r2SCAN run on As incorporated on the Si sublattice where Si-terminated CoSi₂(111) meets Ta-terminated WC-type TaN(0001) in a coincidence lattice, most stable site, solute coverage 1 atom per 0.86 nm², 7:12 coincidence cell, 10.9° rotation, TaN strained -2.2% and -2.2% (remark: an idealized interface, with no sites tried inside the TaN) finished: shortest As-Co distance from the solute = 2.26 Å, shortest As-Ta distance from the solute = 2.54 Å, shortest As-Si distance from the solute = 2.69 Å, Bader partial charge of the As impurity atom = -0.67 e, V_Vor(As solute) = 14.5 Å^3
r2SCAN run on As_Si substitutional defect at the coincidence-site-lattice interface of Si-terminated CoSi₂(111) with β-phase Si₃N₄(0001), most stable site, solute coverage 1 atom per 0.49 nm², 4:1 coincidence cell, 0° rotation, Si₃N₄ strained -1.2% and -1.2% (remark: an idealized interface, with no sites tried inside the Si3N4) finished: shortest As-Co distance from the solute = 2.29 Å, shortest As-Si distance from the solute = 2.75 Å, Bader partial charge of the As impurity atom = -0.22 e, V_Vor(As solute) = 14.6 Å^3